PBEsol run on Al6Cu2NiPt [P3m1, trigonal], neutral V(Cu) defect (next to 8 Al and 3 Pt), calculated in a cell of 30 atoms finished: density of states within about 0.4 eV of the Fermi level = 0.216 states/eV per atom